Task: estimate the WC result for PdCuSn2 (space group Pnnm).
Answer: density of states within about 0.2 eV of the Fermi energy 0.361 states/eV per atom

Task: estimate the PET-MAD-S 1.6 (machine-learned potential) result for trigonal Al₂PAs (space group P3m1).
Answer: average volume per atom 22 Å³/atom

Q: What does LDA give for tetragonal SiO₂ (space group I4/mmm)?
A: The calculated E_gap is 5.3 eV.
Experimentally, SiO2 (amorphous) has a band gap of 9.1 eV.

Q: What does PBEsol give for cubic W₆PtAl (space group Pm-3)?
A: The density of states within about 0.2 eV of the Fermi energy is 0.376 states/eV per atom.

Task: estimate the LDA result for orthorhombic K₂CuF₄ (space group Fmmm) (remark: not the ground state; doubtful).
Answer: density of states within about 0.4 eV of the Fermi energy 0.342 states/eV per atom

Q: What does r2SCAN0 give for trigonal Sn₂GeSe₆ (space group P-31m)?
A: The calculated E_gap is 2.0 eV.

Task: estimate the PBE result for layered hexagonal AlN.
Answer: length of lattice vector a 3.312 Å, c 4.187 Å, ρ_calc 3.422 g/cc, nearest-neighbor distance averaged over all atoms 1.912 Å, shortest N nearest-neighbour distance 1.912 Å and longest N bond length in the first coordination shell 2.094 Å
Experimentally, AlN (P63mc) has a density of 3.255 g/cm³ (ceramic, 98-99.8% purity).

Q: What does MACE-MPA-0 (machine-learned potential) give for monoclinic Sn₅Ge₇ (space group Cm)?
A: The lowest Γ-point phonon frequency excluding acoustic modes (imaginary reported as negative) is 36.58 cm-1.